Computed values

* Sc2TaNbO8 (#71): B1WC (remark: doubtful: it includes the strain energy of another functional's geometry) mixing enthalpy with respect to Cmmm ScTaO4 and Cmmm ScNbO4 0.161 meV/atom